r²SCAN+rVV10 gives Ca2 Ni1 Rh1 [R3m] an avg. Bader vol. (Ca) of 24.7 Å3, an avg. Bader vol. (Ni) of 22.6 Å3 and an avg. Bader vol. (Rh) of 33.5 Å3.

DFT-r2SCAN predicts that Al1 La1 Sn1 [P-6m2] has a resistivity × MFP, worst axis of 83.1 ×10⁻¹⁶ Ω m².

r²SCAN with spin–orbit coupling predicts that As2 Cs2 K1 Y1 [Ibam] has a spin-orbit-induced spin splitting in the valence band of 0.00 meV, a valence-band spin-splitting strength α_v of 0.00 eV Å, a CB spin splitting of 0.00 meV and a CB spin-splitting coefficient α of 0.00 eV Å.

DFT-r2SCAN predicts that Rb2Ca2O3 [P21/c] has a formation energy from the elements of -2.2 eV per atom.